First-principles data

Formula & Theory & Magnitude of the dipole moment [D] \\
\hline
gaseous Zr(CH3CH(CH3)O)F3 & ωB97X-D3(BJ) & 3.45 \\